{"compound": "Mo2SeTe3", "space_group": "P2/m", "system": "sheet, 2 layers", "method": "rVV10", "energy of cleavage [J m⁻²]": 0.47}
{"compound": "monoclinic MoNbS3Se", "space_group": "Pm", "system": "2D slab, 4-layer", "method": "rVV10", "energy of cleavage [J m⁻²]": 0.52}
{"compound": "orthorhombic Ga2Te5", "space_group": "Cmc21", "system": "2D slab, 2-layer", "method": "HSE06+D3", "energy of cleavage [J m⁻²]": 0.23}
{"compound": "monoclinic TlAuBr4", "space_group": "C2/m", "system": "2D slab, 1-layer-thick film", "method": "r2SCAN+rVV10", "energy of cleavage [J m⁻²]": 0.22}
{"compound": "orthorhombic In2SeS", "space_group": "Pmn21", "system": "2D slab, 2-layer", "method": "r2SCAN+D3(BJ)", "energy of cleavage [J m⁻²]": 0.26}
{"compound": "WMoS2Te2", "space_group": "Pm", "system": "sheet, 2 layers", "method": "DFT (LDA)", "energy of cleavage [J m⁻²]": 0.40}
{"compound": "monoclinic Ti2Hf2Se5Te3", "space_group": "Pm", "system": "2D slab, 2-layer", "method": "rVV10", "energy of cleavage [J m⁻²]": 0.41}
{"compound": "monoclinic HfTe5", "space_group": "Cm", "system": "2D slab, 2-layer", "method": "HSE06+D3", "energy of cleavage [J m⁻²]": 0.24}